Simulation summary

amorphous Si-O-C network in which 9% of the atoms are C and none are H (model stoichiometry Si<sub>42</sub>C<sub>10</sub>O<sub>64</sub>), reaction Si-O + HBr → Si-Br + H-O of one molecule with one Si-O bond, at the transition state for one 1.65 Å bond selected for low TS energy, attacked Si coordinated to 3 O and 1 C, leaving O to 2 Si at 92° to that bond
functional: r2SCAN+rVV10
remark: the glass is a bond-switching model; the highest of 2 saddles
magnitude of the imaginary frequency with all other glass atoms fixed: 144 cm^-1
Si–O distance (attacked atom to leaving atom): 1.73 angstrom
Si–Br_mol distance at the attacked Si: 2.93 angstrom
d(Br_molecule–H_transferred): 1.84 angstrom
O(leaving)–H(transferred) distance: 1.11 angstrom